| Formula | Case | Functional | Remark | Result |
|---|---|---|---|---|
| (101) surface of α-cristobalite SiO2 with 4.9 Q³ silanols/nm² | band of the O-H stretch of hydrogen-bonded OH bonded to Si (one mode per cell) at the reacting site after the step O-H* + Ir(EtCp)(cod) → O-Ir(cod)* + EtCpH (cod = 1,5-cyclooctadiene), 1.6 nm² cell | rev-vdW-DF2 | such values missed their lab check in r2SCAN+rVV10; the product may have lower forms | harmonic wavenumber 3355 cm^-1 |
| hydroxyl-terminated monoclinic HfO2(-111) with 2.3 terminal and 2.3 bridged OH per nm² | band of the symmetric Hf-O stretch of OH bonded to two Hf (one mode per cell) at the reacting site after the step O-H* + MoOCl4 → O-MoOCl3* + HCl, 1.3 nm² cell | rev-vdW-DF2 | such values missed their lab check in r2SCAN+rVV10; other bonds also changed, which the equation doesn't show; the product may have lower forms; less sure, as it couples to atoms that were held | harmonic wavenumber 495 cm^-1 |
| 2×2 adatom structure of clean Si(111) | band of the bend of SiH bonded to three Si (2 modes per cell) at the reacting site after the step SiH2Cl2(g) → SiHCl2* + H* (at an adatom and the nearest rest atom (bare Si and bare Si)), 1.5 nm² cell | rev-vdW-DF2 | the product may have lower forms | intensity-weighted ⟨ν̃_harm⟩ 602 cm^-1 |
| β-Si3N4(0001) (NH2: 6.0 nm⁻², NH: 6.0 nm⁻²) | gain peak (mostly the symmetric N-H stretch of weakly hydrogen-bonded NH2 bonded to Si; the lower in wavenumber of 2 such) in the infrared difference spectrum (after less before, reacting groups only, field normal to the surface, 20 cm-1 line width) of the step N-H* + Mo(NtBu)2(NMe2)2 → N-Mo(NtBu)2(NMe2)* + HNMe2, 1.5 nm² cell | r²SCAN+rVV10 | such values missed their lab check in r2SCAN+rVV10; the product may have lower forms | harmonic wavenumber 3456 cm^-1 |